formula, system, method, remark, ⁶⁷Zn quadrupolar coupling constant C_Q [MHz], EFG tensor asymmetry
low-density amorphous structure of InGaZnO₄ at 5.24 grams per cubic centimetre, "Zn atom (neighbours O at 1.93, 1.93, 1.95 and 2.17 Å; nearest metal Ga at 2.85 Å; 2.53 Å from the defect) at interstitial H (charge +1; as a hydroxyl; nearest metals Ga at 2.5 Å, Zn at 2.5 Å, Zn at 2.9 Å, In at 3.1 Å and In at 3.4 Å)", HSE06 on r²SCAN geometries, such values missed their lab check; a learned potential made the glass, 26.2, 0.18